Computed values

r2SCAN meta-GGA run on (101) Mn3Co4Al surface in #139, outermost layer Co, subsurface Al and, on the other side, outermost layer Mn, subsurface Co, Mn, Co and Mn finished: mean E_surf = 2.65 J/m², average tensile surface stress (τ_11 + τ_22)/2 = -1.1 N/m
r2SCAN meta-GGA run on (100) Y3AlN surface in #221, outermost layer YAl, subsurface Y2N and, on the other side, outermost layer Y2N, subsurface YAl finished: mean E_surf = 1.20 J/m², average tensile surface stress (τ_11 + τ_22)/2 = 1.6 N/m
r2SCAN meta-GGA run on (100) Cr3Si-type Mo3Sn surface, outermost layer Mo, subsurface Mo2Sn and, on the other side, outermost layer Mo2Sn, subsurface Mo finished: mean E_surf = 2.31 J/m², average tensile surface stress (τ_11 + τ_22)/2 = 2.7 N/m
r2SCAN meta-GGA run on Ti5Si2C3 in R-3m, (0001) surface, ending in Ti over C and, on the other side, ending in Si over Ti and C finished: mean E_surf = 2.81 J/m², average tensile surface stress (τ_11 + τ_22)/2 = 0.4 N/m
r2SCAN meta-GGA run on (10-10) CaPd2Al3 surface in #191, outermost layer 2 Al, subsurface Pd and, on the other side, outermost layer Pd, subsurface Ca finished: mean E_surf = 1.37 J/m², average tensile surface stress (τ_11 + τ_22)/2 = 1.0 N/m
r2SCAN meta-GGA run on (001) LuRu3O9 surface in #11, outermost layer 2 O, subsurface 2 O and Ru2O and, on the other side, outermost layer O, subsurface 2 Ru finished: mean E_surf = 1.16 J/m², average tensile surface stress (τ_11 + τ_22)/2 = 1.0 N/m
r2SCAN meta-GGA run on Ba6Fe8S15 in I4/m, (110) surface, ending in Ba2S over S and, on the other side, ending in S over Ba finished: mean E_surf = 0.56 J/m², average tensile surface stress (τ_11 + τ_22)/2 = 0.0 N/m
r2SCAN meta-GGA run on chalcopyrite CuInS2 in I-42d, (001) surface, ending in half a plane of CuIn over 2 S finished: mean E_surf = 0.79 J/m², bulk CBM minus lowest unoccupied surface-state energy = 0.23 eV, average tensile surface stress (τ_11 + τ_22)/2 = 0.5 N/m
r2SCAN meta-GGA run on (10-11) Co2Al5 surface in #194, outermost layer Al, subsurface 2 Co and, on the other side, outermost layer 2 Al, subsurface 2 Al and Al finished: mean E_surf = 1.93 J/m², average tensile surface stress (τ_11 + τ_22)/2 = 1.4 N/m
r2SCAN meta-GGA run on (001) YCoC surface in #131, outermost layer Y, subsurface CoC and, on the other side, outermost layer CoC, subsurface Y finished: mean E_surf = 2.24 J/m², average tensile surface stress (τ_11 + τ_22)/2 = 0.6 N/m
r2SCAN meta-GGA run on (001) Ca4Ta2O9 surface in #14, outermost layer a half layer of Ca, subsurface O finished: mean E_surf = 1.27 J/m², bulk CBM minus lowest unoccupied surface-state energy = 1.35 eV, average tensile surface stress (τ_11 + τ_22)/2 = 0.0 N/m
r2SCAN meta-GGA run on Sr2ZrTiO6 in I4/m, (001) surface, ending in Sr2O2 over ZrTiO4 and, on the other side, ending in ZrTiO4 over Sr2O2 finished: mean E_surf = 1.22 J/m², energy of occupied surface states above the valence band maximum = 0.99 eV, average tensile surface stress (τ_11 + τ_22)/2 = 1.3 N/m
r²SCAN+rVV10 run on MgCdTe2 in Cm, (11-3) surface, ending in MgCdTe2 over MgCdTe2 finished: mean E_surf = 0.42 J/m², average tensile surface stress (τ_11 + τ_22)/2 = 0.3 N/m
r²SCAN+rVV10 run on Bi8Se7 in P-3m1, (0001) surface, ending in Se over Bi, Se, Bi, Se, Bi, Bi, Se, Bi, Se, Bi, Se, Bi, Bi, Se, Bi, Se, Bi, Se and Bi and, on the other side, ending in Se over Bi, Se, Bi, Se, Bi, Bi, Se, Bi, Se, Bi, Se, Bi, Bi, Se, Bi, Se, Bi, Se, Se, Bi, Se, Bi, Se, Bi, Bi, Se, Bi, Se, Bi, Se, Bi, Bi, Se, Bi, Se, Bi, Se and Bi finished: mean E_surf = 0.15 J/m², cleavage energy E_cl = 19.3 meV Å⁻², average tensile surface stress (τ_11 + τ_22)/2 = 0.2 N/m
r2SCAN meta-GGA run on Cu2Al2TeS3 in C2, (11-1) surface, ending in Cu over 2 S and, on the other side, ending in CuAlTeS over Al finished: mean E_surf = 0.48 J/m², energy of occupied surface states above the valence band maximum = 0.18 eV, average tensile surface stress (τ_11 + τ_22)/2 = 0.4 N/m
r2SCAN meta-GGA run on (01-11) Ba5V5O14 surface in #164, outermost layer Ba, subsurface Ba and O and, on the other side, outermost layer Ba, subsurface O finished: mean E_surf = 0.90 J/m², average tensile surface stress (τ_11 + τ_22)/2 = 0.7 N/m
r2SCAN meta-GGA run on (010) La5V3O7S6 surface in #59, outermost layer O, subsurface La and, on the other side, outermost layer LaVOS2, subsurface O finished: mean E_surf = 0.96 J/m², average tensile surface stress (τ_11 + τ_22)/2 = 1.8 N/m
r2SCAN meta-GGA run on (111) YCu3O4 surface in #223, outermost layer Y, subsurface Cu3O4 and, on the other side, outermost layer Cu3O4, subsurface Y finished: mean E_surf = 1.10 J/m², average tensile surface stress (τ_11 + τ_22)/2 = 2.1 N/m
r2SCAN meta-GGA run on (001) Ba3AlO5 surface in #140, outermost layer Ba2O, subsurface 2 O and, on the other side, outermost layer 2 O, subsurface BaAl finished: mean E_surf = 1.11 J/m², average tensile surface stress (τ_11 + τ_22)/2 = 0.2 N/m
r2SCAN meta-GGA run on Mo2Ir3B5 in Imm2, (011) surface, ending in Mo over B, Ir, B, Mo and B and, on the other side, ending in Ir over B, B, Ir and B finished: mean E_surf = 3.23 J/m², average tensile surface stress (τ_11 + τ_22)/2 = 0.8 N/m
r2SCAN meta-GGA run on (110) cubic Gd2O3 surface, outermost layer Gd4O6, subsurface GdO2 and, on the other side, outermost layer GdO2, subsurface O finished: mean E_surf = 1.22 J/m², energy of occupied surface states above the valence band maximum = 0.24 eV, bulk CBM minus lowest unoccupied surface-state energy = 0.44 eV, average tensile surface stress (τ_11 + τ_22)/2 = 0.2 N/m
r²SCAN+rVV10 run on ZnSnBi2 in I-42d, (001) surface, ending in 2 Bi over ZnSn and, on the other side, ending in ZnSn over 2 Bi finished: mean E_surf = 0.59 J/m², average tensile surface stress (τ_11 + τ_22)/2 = 0.6 N/m
r²SCAN+rVV10 run on (001) BaSrMnSe3 surface in #62, outermost layer Sr, subsurface Se and, on the other side, outermost layer Mn, subsurface Se finished: mean E_surf = 0.60 J/m², average tensile surface stress (τ_11 + τ_22)/2 = 0.5 N/m
r2SCAN meta-GGA run on (211) Sr3Ir4In4 surface in #217, outermost layer 2 In, subsurface Ir and, on the other side, outermost layer In, subsurface SrIrIn finished: mean E_surf = 1.09 J/m², average tensile surface stress (τ_11 + τ_22)/2 = 1.0 N/m